In3GaSe4 (space group I-42m), +1.5% uniaxial strain along [001], other dimensions held by r2SCAN meta-GGA -> average distance from each atom to its closest neighbor 2.693 Å, minimum distance from Ga to its nearest neighbors 2.446 Å, longest Ga–neighbour distance in the first coordination sphere 2.446 Å
ordered Cd₀.₅Hg₀.₅Se (space group R3m), (0001)-plane biaxial strain: -3% by r2SCAN meta-GGA -> lattice strain Δd/d0 of the (0001) planes 2.815 %
Al₂CdAg₅ (space group Pmm2) by DFT (PBEsol) -> ΔEf -0.09 eV/atom
YSi2TaO8 (space group I-4m2) by DFT (PBEsol) -> Debye temperature from elastic constants 622.2 K